First-principles data

We ran r²SCAN on Mn migration by the vacancy mechanism in TaN (P-62m) (on Ta's site, paired with a vacancy of Ta) (remark: not checked against measurements; activation energies built on it missed their lab check) and found that its activation energy for migration within the (001) plane is 3.93 eV, its upper bound on the 3D migration barrier is 4.97 eV and its highest saddle-point energy for solute jumps, relative to the most stable solute–vacancy pair is 1.10 eV.
When an iridium adatom on the (210) face of fcc iridium (unreconstructed surface) is calculated with r²SCAN (remark: this method missed its lab check; this ideal face wouldn't be stable in equilibrium), the hopping barrier along [001] is 1.31 eV and the migration energy E<sub>m</sub> for motion across [001] is 1.67 eV.
We ran PBEsol on r²SCAN geometries on vacancy-assisted cadmium migration in Si<sub>2</sub>Ta (P6<sub>2</sub>22, no. 180) (replacing silicon, with a silicon-site vacancy as its partner) (remark: not checked against measurements; activation energies built on it missed their lab check) and found that its activation energy for migration within the (001) plane is 0.96 eV, its upper bound on the 3D migration barrier is 1.01 eV and its highest saddle-point energy for solute jumps, relative to the most stable solute–vacancy pair is 0.89 eV.
When vacancy-assisted manganese migration in AlIr (Pm-3m, no. 221) (replacing iridium, with an iridium-site vacancy as its partner) is calculated with optB86b-vdW on r²SCAN geometries (remark: not checked against measurements; an upper bound; activation energies built on it missed their lab check), the 3D migration barrier is 4.39 eV and the highest saddle-point energy for solute jumps, relative to the most stable solute–vacancy pair is 3.06 eV.
When diffusion of the Ni vacancy along the coincidence interface of NiAl(110) with N-terminated wurtzite AlN(000-1) (matched at 8:11 surface cells, rotated by 12.4°, AlN strained by 3.7% and -2.7%) is calculated with r²SCAN (remark: this method missed its lab check; an idealized interface), the migration barrier E<sub>m</sub>, [001] direction is 2.40 eV, the migration barrier E<sub>m</sub>, [1-10] direction is 2.33 eV, the excess migration barrier over bulk for the easiest direction is -0.46 eV and the migration barrier in the easiest direction minus the bulk's, plus the segregation energy is -1.70 eV.
We ran PBEsol on r²SCAN geometries on Sc migration by the vacancy mechanism in NbB2 (P6/mmm) (on Nb's site, paired with a vacancy of Nb) (remark: not checked against measurements; activation energies built on it missed their lab check) and found that its activation energy for migration within the (001) plane is 6.47 eV, its upper bound on the 3D migration barrier is 8.90 eV and its highest saddle-point energy for solute jumps, relative to the most stable solute–vacancy pair is 5.46 eV.
When vacancy-assisted iron migration in AlOs (Pm-3m, no. 221) (replacing aluminum, with an aluminum-site vacancy as its partner) is calculated with PBEsol on r²SCAN geometries (remark: not checked against measurements; activation energies built on it missed their lab check), the 3D migration barrier is 4.28 eV and the highest saddle-point energy for solute jumps, relative to the most stable solute–vacancy pair is 4.83 eV.
We ran r²SCAN on Rh migration by the vacancy mechanism in IrSi (Pnma) (on Ir's site, paired with a vacancy of Ir, axes b < a < c) (remark: not checked against measurements; an upper bound; activation energies built on it missed their lab check) and found that its activation energy for migration in the [010] direction is 2.89 eV, its upper bound on the 3D migration barrier is 3.05 eV and its highest saddle-point energy for solute jumps, relative to the most stable solute–vacancy pair is 2.61 eV.
When Zr migration by the vacancy mechanism in MoC (P-6m2) (on Mo's site, paired with a vacancy of Mo) is calculated with r²SCAN (remark: not checked against measurements; activation energies built on it missed their lab check), the activation energy for migration within the (001) plane is 3.02 eV, the upper bound on the 3D migration barrier is 3.08 eV and the highest saddle-point energy for solute jumps, relative to the most stable solute–vacancy pair is 1.51 eV.
When boundary diffusion of the substitutional-Ru/Ni-site-vacancy pair along the Σ3 (111) symmetric tilt boundary with [1-10] tilt axis in CsCl-type NiAl is calculated with RPBE (remark: not checked against measurements; a lower path may exist), the migration barrier E<sub>m</sub>, [1-10] direction is 2.73 eV, the migration barrier E<sub>m</sub>, [11-2] direction is 2.73 eV, the excess migration barrier over bulk for the easiest direction is -0.41 eV and the migration barrier in the easiest direction minus the bulk's, plus the segregation energy is -0.67 eV.
We ran r²SCAN on diffusion of the interstitial C along the coincidence interface of Al3Sc(111) with Si-terminated 3C-SiC(111) (4:13 heterointerface supercell, azimuthal angle 13.9°, misfit strain of 4.1% and 4.1% accommodated in SiC) (remark: this method missed its lab check; an idealized interface) and found that its migration barrier E<sub>m</sub>, [10-1] direction is 1.98 eV, its migration barrier E<sub>m</sub>, [-12-1] direction is 1.98 eV, its excess migration barrier over bulk for the easiest direction is 0.01 eV and its migration barrier in the easiest direction minus the bulk's, plus the segregation energy is -0.76 eV.
When diffusion of interstitial osmium in MoN (Pnma, no. 62) (lattice constants b < c < a) is calculated with optB86b-vdW on r²SCAN geometries (remark: not checked against measurements; the perfect host can distort, which makes this less sure), the activation energy for migration in the [010] direction is 2.98 eV, the activation energy for migration within the (100) plane is 3.23 eV, the 3D migration barrier is 3.48 eV and the solution energy at the highest saddle point, relative to bulk Os is 10.93 eV.
We ran RPBE on r²SCAN geometries on vacancy-assisted osmium migration in CTa<sub>2</sub> (P-3m1, no. 164) (replacing tantalum, with a tantalum-site vacancy as its partner) (remark: not checked against measurements; activation energies built on it missed their lab check) and found that its activation energy for migration within the (001) plane is 3.08 eV, its upper bound on the 3D migration barrier is 3.68 eV and its highest saddle-point energy for solute jumps, relative to the most stable solute–vacancy pair is 3.04 eV.
When Pd migration by the interstitial mechanism in theta-Al2O3 (C2/m) (path: the lowest for long-range travel along one line, charge 0) is calculated with GGA-PBEsol (remark: not checked against measurements), the migration energy is 0.32 eV, the migration volume ΔV<sub>m</sub> = ∂E<sub>m</sub>/∂P is -1.3 Å^3, the dE_m/dε for in-plane biaxial strain, (001) plane (ε > 0 in tension) is 9 meV/% and the dE_m/dε (uniaxial stress ∥ [100], tensile ε > 0) is -8 meV/%.
We ran PBEsol on r²SCAN geometries on diffusion of interstitial iridium in Si<sub>3</sub>Ti<sub>5</sub> (P6<sub>3</sub>/mcm, no. 193) (remark: not checked against measurements; a structure wasn't relaxed in its final electronic state) and found that its activation energy for migration in the [001] direction is 0.40 eV, its 3D migration barrier is 2.58 eV and its solution energy at the highest saddle point, relative to bulk Ir is 1.00 eV.
We ran RPBE on r²SCAN geometries on Sb migration by the vacancy mechanism in TaB2 (P6/mmm) (on Ta's site, paired with a vacancy of Ta) (remark: not checked against measurements; activation energies built on it missed their lab check) and found that its activation energy for migration within the (001) plane is 5.35 eV, its upper bound on the 3D migration barrier is 7.23 eV and its highest saddle-point energy for solute jumps, relative to the most stable solute–vacancy pair is 1.95 eV.
When diffusion of interstitial rhenium in N<sub>2</sub>TaTi (I4<sub>1</sub>/amd, no. 141) (atomically ordered alloy) is calculated with PBEsol on r²SCAN geometries (remark: not checked against measurements), the activation energy for migration in the [100] direction is 1.16 eV, the 3D migration barrier is 1.23 eV and the solution energy at the highest saddle point, relative to bulk Re is 10.66 eV.
We ran RPBE on r²SCAN geometries on Sb migration by the vacancy mechanism in Os (P63/mmc) (on Os's site, paired with a vacancy of Os) (remark: not checked against measurements) and found that its activation energy for migration within the (001) plane is 3.25 eV, its upper bound on the 3D migration barrier is 3.41 eV, its highest saddle-point energy for solute jumps, relative to the most stable solute–vacancy pair is 0.92 eV and its solute–vacancy binding energy (positive = attractive) is 0.95 eV.
We ran RPBE on diffusion of the pair of substitutional S and a vacancy on Co sites along the coincidence interface of Si-terminated CoSi2(111) with Ta-terminated WC-type TaN(0001) (7:12 heterointerface supercell, azimuthal angle 10.9°, misfit strain of -2.2% and -2.2% accommodated in TaN) (remark: the same calculation in r2SCAN missed its lab check; an idealized interface; the defect's lowest form includes an antisite, and might come apart; a path might leave an antisite behind; a lower path may exist) and found that its migration barrier E<sub>m</sub>, [-101] direction is 3.15 eV, its migration barrier E<sub>m</sub>, [1-21] direction is 3.15 eV, its excess migration barrier over bulk for the easiest direction is 1.05 eV and its migration barrier in the easiest direction minus the bulk's, plus the segregation energy is -0.20 eV.
When diffusion of the pair of substitutional S and a vacancy on Si sites along the coincidence interface of Si-terminated NiSi2(111) with Si-terminated 3C-SiC(111) (matched at 9:13 surface cells, rotated by 13.9°, SiC strained by 2.9% and 2.9%) is calculated with r²SCAN (remark: this method missed its lab check; an idealized interface), the migration barrier E<sub>m</sub>, [-101] direction is 2.46 eV, the migration barrier E<sub>m</sub>, [1-21] direction is 2.46 eV, the excess migration barrier over bulk for the easiest direction is 0.90 eV and the migration barrier in the easiest direction minus the bulk's, plus the segregation energy is 0.15 eV.
When vacancy-assisted manganese migration in MoP (P-6m2, no. 187) (replacing molybdenum, with a molybdenum-site vacancy as its partner) is calculated with PBEsol on r²SCAN geometries (remark: not checked against measurements; activation energies built on it missed their lab check), the activation energy for migration within the (001) plane is 3.87 eV, the upper bound on the 3D migration barrier is 5.45 eV and the highest saddle-point energy for solute jumps, relative to the most stable solute–vacancy pair is 2.00 eV.